DFT results

Compound & Symmetry & System & Theory & Remark & Result \\
\hline
MoRu3 & Pmm2 & - & r2SCAN & - & D(E) averaged from about 0.2 eV below to about 0.2 eV above E_F 0.879 states/eV per atom; mean carrier speed at the Fermi energy 4.707 10⁵ m/s \\
CdAg2SiSe4 & I-42m, no. 121 & - & WC & - & calculated bandgap 0.27 eV \\
AuS2Cl & C222_1, no. 20 & - & LDA & - & CBM effective mass 0.31 mₑ \\
GePt2S4Se2 & P3m1, no. 156 & on the lattice of SnPt2S4Se2 & HSE06 & - & calculated bandgap 0.43 eV \\
MnIr3O8 & R-3m & - & r2SCAN+rVV10 & doubtful & D(E) averaged from about 0.4 eV below to about 0.4 eV above E_F 0.559 states/eV per atom; largest atomic spin magnetic moment 3.176 μ_B \\
CO2 (carbon dioxide) & Pbcn, no. 60 & - & HSE06+D3 & doubtful & directionally averaged hole effective mass (harmonic mean) 3.472 mₑ \\
Mg3SeTe2 & P-3m1 & - & LDA & - & formation energy per atom -1.01 eV atom⁻¹ \\
TaTcIrGa & P42/mmc & on the lattice of TaTcIrAl & optB88-vdW & - & D(E) averaged from about 0.2 eV below to about 0.2 eV above E_F 0.152 states/eV per atom \\